At the DFT (LDA) level, a 5-layer stack of InSe in AbbA BccB AbbA CaaC AbbA stacking (sites lettered from the bottom, anions in capitals) (remark: not checked against measurements) shows a VBM relative to the vacuum level above of -5.493 eV and a conduction band minimum relative to the top vacuum level of -4.903 eV.

According to r²SCAN ΔSCF on r²SCAN+rVV10 geometries, an N atom (in C8H21N2Sn; bonded to 2 C and Sn, and to Zn of the surface; one of 2 alike) of the adsorbed product of the step O-H* + Sn(tBu)(NMe2)3 → O-Sn(tBu)(NMe2)2* + HNMe2 on hydroxylated wurtzite ZnO(0001) surface with 5.6 OH per nm² in bridge sites (adsorbed at an areal density of 0.92/nm²) (remark: its lab check passed, but had no case like this; the slab has an unscreened polarization field; the slab's own field lowers the top's lines by roughly 0.2 eV against the substrate's; the product may have lower forms) has an EB(N 1s) (adsorbate-free surface E_vac = 0, calibrated to one experimental line) of 401.48 eV.

At the RPBE ΔSCF on r²SCAN+rVV10 geometries level, an O atom (in C4CoO4; bonded to C; O-C 1.16 Å; one of 6 alike) of reacted Co2(CO)8 (split into 2 × C4CoO4 (on Cu)) on Cu(111) (clean surface) (adsorbed at an areal density of 1.14/nm²) (remark: not checked against measurements; other products may be lower) shows a ΔEB(O 1s) + Φ(adsorbate-free surface), relative to the average over 6 O bonded to C in gaseous Co2(CO)8 of -3.44 eV.

According to HSE06 on r²SCAN geometries, an O atom (neighbours Ga at 1.89 Å (which has 4 O), Zn at 1.97 Å (4 O), Zn at 2.06 Å (4 O), Zn at 2.08 Å (3 O); 2.61 Å from the defect) at an O vacancy holding one H (charge -1; as H on metal; the missing O was bonded to 2 Ga and 2 Zn; nearest metals Zn at 1.3 Å, Ga at 1.9 Å, Ga at 2.4 Å, Zn at 2.5 Å and Zn at 2.9 Å) in amorphous In-Ga-Zn oxide (In:Ga:Zn = 1:1:4) (remark: such values missed their lab check; a learned potential made the glass; metals trap two of the electrons, and in HSE06 such forms are almost never as stable as charge +1) has a ¹⁷O quadrupolar coupling constant C_Q of 2.58 MHz and an EFG asymmetry parameter η of 0.52.

According to DFT-r2SCAN, an O atom (bonded to 3 In and 1 Ga; to 2 In and 1 Ga without the defect; 3.33 Å from the defect) at an O vacancy holding one H (charge -1; as H on metal; the missing O was bonded to 3 In and 1 Ga; nearest metals In at 1.9 Å, Ga at 2.1 Å, In at 2.1 Å, In at 2.6 Å and In at 3.3 Å) in amorphous In-Ga oxide (In:Ga = 2:1) (remark: not checked against measurements; a learned potential made the glass; the structure isn't a minimum in HSE06; it may ionize in a larger cell; metals trap two of the electrons, and in HSE06 such forms are almost never as stable as charge +1; without the cell's charged background, about 0.2 eV higher per unit of positive charge; with the core hole its sign may differ) has an initial-state contribution to the O 1s binding energy shift from the average over O atoms in the defect-free film of 0.56 eV and an O 1s binding energy shift without final-state effects, relative to the same atom in the absence of the defect of -0.11 eV.

According to HSE06 on r²SCAN geometries, an O atom (bonded to 2 Ga and 1 Zn; to 1 Ga and 2 Zn without the defect; 3.42 Å from the defect) at interstitial H (charge +1; as a hydroxyl; nearest metals Ga at 2.3 Å, Ga at 2.6 Å, Ga at 2.7 Å, Ga at 3.1 Å and Ga at 3.3 Å) in amorphous Ga-Zn-O with Ga:Zn = 2:1 (remark: such values missed their lab check; a learned potential made the glass; includes a lasting rearrangement of the glass) has a ¹⁷O quadrupolar coupling constant C_Q of 6.34 MHz.

At the DFT-r2SCAN level, substitutional lanthanum on an hafnium site in a-Hf41Si11N48 (site average) (remark: not checked against measurements; a learned potential made the glass; some hops end in hardly any well; sites were chosen for an easy hop of the host's atom) shows a vacancy-mediated migration barrier into an adjacent Hf vacancy of 1.19 eV and a ΔQ relative to Hf self-diffusion (ΔEm − Eb, vacancy mechanism, Eb > 0 for attraction) of -1.35 eV.

At the rev-vdW-DF2 level, CoH(PF3)* → CoH* + PF3* on Co/Si-terminated CoSi2(110) shows a stretched Co-P bond length in the TS geometry (bond breaking) of 2.25 Å, a ν_imag of the transition state (magnitude, slab frozen) of 91 1/cm, a net adsorbate charge at the transition state from Bader analysis of -0.44 e and a change in forward activation energy on including zero-point energy of -0.04 eV.

At the optB88-vdW//rev-vdW-DF2 level, Ru(C2H5)Cp(CO)2 adsorbed on Ru(10-15) precovered with 11.8 H per nm² (cell cross-section 1.69 nm^2) (remark: the same calculation in rev-vdW-DF2 missed its lab check on clean surfaces; it binds differently on the clean surface) shows a shift in adsorption energy vs. the clean surface (positive if weaker) of 1.44 eV.

According to binary-encounter-Bethe (BEB) theory on G0W0 levels//ωB97X-D3(BJ), gaseous IrBr(CO) (name: bromo(carbonyl)iridium) (remark: not checked against measurements) has a Maxwellian-averaged ionization rate coefficient at an electron temperature of 2 eV of 5.4e-16 m³/s, a Maxwellian-averaged ionization rate coefficient at an electron temperature of 3 eV of 4e-15 m³/s, a Maxwellian-averaged ionization rate coefficient at an electron temperature of 5 eV of 2.3e-14 m³/s and a Maxwellian-averaged ionization rate coefficient at an electron temperature of 10 eV of 1.1e-13 m³/s.

According to r²SCAN+rVV10, cleavage along the (001) plane of P [#64] (A17 structure, setting a < c < b, interplanar spacing at the cut 0.76 Å) has a rigid decohesion energy at an opening of 0.15 Å of 0.032 J m-2, a rigid decohesion energy at an opening of 0.3 Å of 0.122 J m-2, a rigid decohesion energy at an opening of 0.45 Å of 0.258 J m-2, a rigid decohesion energy at an opening of 0.6 Å of 0.423 J m-2, a rigid decohesion energy at an opening of 0.75 Å of 0.600 J m-2 and a rigid decohesion energy at an opening of 0.8 Å of 0.660 J m-2.

At the HISS level, a Si dangling bond back-bonded to three Si atoms near the HfO2/Si(001) interface (0.6 Å into the Si from interface 1, the upper (001) face of Si against HfO2, total charge 0, reaction: Si-H + H2O → Si-OH + H2) (remark: one path at one site in one model; an end point may not be fully relaxed; not checked against measurements) shows an EIS − [E(neutral passivated site) + E(H2O, gas)] of -0.04 eV, a relative energy of the transition structure (zero: neutral passivated defect alone + gaseous H2O) of 2.05 eV and an energy of the final state with respect to the neutral passivated site alone and a free H2O molecule of 0.21 eV.

According to PBEsol at r²SCAN's lattice, an O substitutional on C adjacent to a Mg substitutional on Si in 4H-SiC (4H polytype, charge -1, Cs symmetry, local vibrational mode: the only one, in a phonon gap) (remark: its lab check passed, but had no case like this) has an ω_harm of 618 1/cm.

According to DFT-r2SCAN, Cr at an interstitial site in Dy2 O3 [#206] (remark: a lower state may be missing; 4f moments left out) has a local magnetic moment on the Cr atom in charge state +4, within its PAW sphere of 1.71 Bohr magnetons, a local magnetic moment on the Cr atom in charge state +3, within its PAW sphere of 2.55 Bohr magnetons, a local magnetic moment on the Cr atom in charge state +2, within its PAW sphere of 3.21 Bohr magnetons and a local magnetic moment on the Cr atom in charge state +1, within its PAW sphere of 0.84 Bohr magnetons.

According to rev-vdW-DF2, Cu(P(CH3)3)(acac) adsorbed on Al/Cu-terminated θ-CuAl2(101) (acac: acetylacetonate) (remark: some starts fell apart, so it may be short-lived) has a shortest bond from adsorbate Cu to surface Cu of 2.37 Å, a closest Cu(ads)–Al(surf) contact of 2.63 Å, a closest O(ads)–Al(surf) contact of 1.88 Å, a longest carbon-carbon bond length in the adsorbate of 1.49 Å, a max. C-O bond length (adsorbate) of 1.32 Å and a length of the Cu–O bond in the adsorbed state of 2.17 Å.

According to optB88-vdW on rev-vdW-DF2 geometries, an ordered monolayer of the alkyne C10H18 (R-C≡CH → RCC* + ½ H2, R = octyl) on unmodified rhodium (111) (2-molecule cell, 4.6 molecules/nm²) (remark: this kind of calculation missed its lab check; such changes were mostly too negative; noisy by about 0.05 eV) has a work function change upon coating of -1.42 eV.